First-principles data

Calculations on the (10-10) surface of TaZn3 in P63/mmc (11.9 Å film) with r2SCAN+SOC yield a work function of 4.46 eV.
With SOGGA, we obtain for Pb substituting for Ag in LiAgGa2S4 in I-4 (1 in 4) a calculated largest gap near EF of 1.341 eV and a calculated energy gap between occupied and unoccupied states of 0.000 eV.
With PBEsol, we obtain for iron replacing zirconium (8-fold site) in Mn5Si3-type Zr5Si3 in P63/mcm (site fraction 1/20) a substitution energy of 1.47 eV.
With r2SCAN, we obtain for Zn5Se4Te in Imm2 a lattice constant a of 4.075 Å, a b of 20.36 Å and a unit-cell edge length c of 5.744 Å.
Calculations on a (110)-oriented film of Ba-Zn compound BaZn (thickness ≈ 11 Å, Ca substituted for the outermost Ba) with optB88-vdW yield a work function of 2.23 eV.
With SevenNet-0 (machine-learned potential), we obtain for a (001) slab of Ti-V-Pd compound Ti2VPd8 in C2/m (11.9 Å thick film) a surface energy γ of 1.45 J m⁻².
Calculations on a (10-10) slab of scandium aluminum nitride ScAl5N6 in P31m (4.8 Å thick film) with HLE16 yield a conduction band minimum below the vacuum level of 3.38 eV.
Calculations on a (110) slab of cesium rubidium bromide CsRb4Br5 in I4/mmm (13.9 Å thick film) with mBEEF (remark: doubtful: it includes the strain energy of another functional's geometry) yield a surface energy γ of 0.12 J m⁻².